formula & space group & case & functional & remark & substitution energy E_sub [eV] \\
\hline
ordered Hf0.25Zr0.75 & #194 & Ta replacing Hf, 1 in 6 & PET-OMat-S (machine-learned potential) & - & 0.7 \\
ordered Hf0.5Zr0.5C & #166 & B replacing C, 1 in 14 & DFT (LDA) & doubtful: it includes the strain energy of another functional's geometry & 1.1 \\
2H-S2W & - & As replacing S, 1 in 16 & PET-OMAD-S (machine-learned potential) & doubtful: it includes the strain energy of another functional's geometry & 1.6 \\
CrN3Sr3 & #176 & Cu replacing Cr, 1 in 4 & DFT-PBEsol & - & 2.9 \\
ordered GeS0.5Te0.5 & #8 & C replacing Ge (site 4 of 4), 1 in 16 & SevenNet-0 (machine-learned potential) & doubtful: it relaxed to a cell whose proportions differ from the given one's by over 8% & 3.1 \\
ordered Ge0.125Si0.875 & #6 & As replacing Si (site 1 of 7), 1 in 28 & DFT (r2SCAN) & - & 0.5 \\
AlInO3 & #155 & Pb replacing Al, 1 in 8 & DFT-PBE & - & 6.2 \\
AsGa & - & Al replacing Ga, 1 in 16 & PBE+D3(BJ) & doubtful: it includes the strain energy of another functional's geometry & -0.2 \\
ordered Si0.5Ge0.25Sn0.25 & #160 & Ga replacing Sn, 1 in 7 & DFT (LDA) & doubtful: it includes the strain energy of another functional's geometry & -0.1 \\
RuAl2 & I4/mmm & Ag substituting for Ru, under -0.5% of biaxial strain in the (001) plane, 1 in 9 & SevenNet-l3i5 (machine-learned potential) & - & 2.2 \\
CaHNaO4Si & #4 & Mg replacing Na, 1 in 4 & DFT-PBEsol & - & 1.9 \\
ordered W0.5Mo0.5S1.5Se0.5 & #156 & Ta replacing Mo, 1 in 4 & r²SCAN+D3(BJ) & - & -0.8 \\
S2Se2SnTa & #6 & As replacing S (next to 2 Sn and 1 Ta), 1 in 8 & MACE-MPA-0 (machine-learned potential) & doubtful: it includes the strain energy of another functional's geometry & 1.3 \\
SiC & P3m1 & N substituting for C (site 2 of 5), 1 in 20 & DFT-PBE & - & -0.2 \\
PdSe2 & Pa-3 & Bi substituting for Se, 1 in 16 & DFT-PBE & doubtful: it includes the strain energy of another functional's geometry & -0.1 \\
S5SeZn6 & #156 & As replacing S (site 3 of 5), 1 in 20 & SevenNet-0 (machine-learned potential) & - & 1.9 \\